Calculations on Zn and Ta co-doped wurtzite AlN (25% and 12.5% of cation sites, respectively) (stress-free, one quasi-random Al30Zn12Ta6N48 cell) with LDA yield a longitudinal sound speed along c at open circuit of 7.61 km/s.

With HSE06 ΔSCF on r2SCAN+rVV10 geometries, we obtain for a C atom (in C3H6O2; bonded to 2 O and C, and to Si of the surface) of reacted EtCOOH (inserted into a surface Si-Si bond) on chlorine-passivated Si(100)-2×1 surface with a single Cl on every dimer atom (coverage 0.85 per nm²) (remark: other products may be lower) a core-level C 1s binding energy (from the vacuum level of the adsorbate-free surface, calibrated to one measured line) of 292.57 eV.

Calculations on the recoil ejection of O from the surface of bare α-MoO3(010) (kick along the outward normal to the O atom, which has 1 O-Mo bond to the surface and is outermost, 1.29 nm² cell at 0 K, one trajectory after a recoil of 7.439 eV) with r2SCAN molecular dynamics yield a force pulling the O back (at 6.2 fs) of 6.25 eV/Å, a force pulling the O back (at 14.95 fs) of 3.24 eV/Å, a force pulling the O back (at 28.15 fs) of 1.33 eV/Å and a force pulling the O back (at 45.93 fs) of 0.43 eV/Å.

With r2SCAN ΔSCF on r2SCAN+rVV10 geometries, we obtain for a surface Ta atom (bonded to 5 N, and to C of the adsorbate; 0.6 Å below the adsorbate-free surface's top heavy atom; one of 3 alike) beside intact adsorbed aniline on bare, distorted (100) surface of cubic TaN (coverage 0.65 per nm²) (remark: its lab check passed, but had no case like this; the thin slab distorts; the surface is metastable, as it has a lower form; the slab is probably too thin, so it may be 0.4 eV off; its calibration, in a metal, may not carry over) a core-level Ta 4f7/2 binding energy (from the Fermi level, calibrated to one measured line) of 23.90 eV.

Calculations on the gas-phase dissociative electron attachment e⁻ + Cu(allyl) → Cu + allyl⁻ with CCSD(T)//ωB97X-D3(BJ) (remark: not checked against measurements) yield a thermochemical threshold energy at 0 K of 1.47 eV.

With LDA, we obtain for wurtzite AlN with 8.33% B on the cation sublattice ((0001) film at +2% biaxial strain, one quasi-random Al44B4N48 cell, single domain) (remark: not checked against measurements) an elastic constant C11 of 374 GPa, an elastic constant C12 of 119 GPa, an elastic constant C13 of 116 GPa, an elastic constant C33 of 323 GPa and an elastic constant C44 of 128 GPa.

Calculations on a surface O atom (bonded to 2 Zn, and to Si of the adsorbate; 0.1 Å above the adsorbate-free surface's top heavy atom) beside reacted SiH2I2 (split into H2ISi (on O) and I (on Zn)) on clean a-InGaZnO<sub>4</sub> slab (coverage 0.86 per nm²) with PBEsol ΔSCF on r2SCAN+rVV10 geometries (remark: its lab check passed, but had no case like this; one small patch, and a learned potential made the glass; other products may be lower) yield a core-level O 1s binding energy (from the vacuum level of the adsorbate-free surface, calibrated to one measured line) of 537.21 eV and a core-level O 1s binding-energy shift (relative to the substrate's own line) of 1.13 eV.

With scalar-relativistic r2SCAN, we obtain for the Rb–Zr pair (neutral atoms, isolated) (lowest electronic state found) a highest occupied orbital energy (1.3 Å apart) of -3.52 eV, a highest occupied orbital energy (1.4 Å apart) of -3.36 eV, a highest occupied orbital energy (1.5 Å apart) of -3.29 eV, a highest occupied orbital energy (1.6 Å apart) of -3.22 eV, a highest occupied orbital energy (1.8 Å apart) of -3.14 eV and a highest occupied orbital energy (2 Å apart) of -2.99 eV.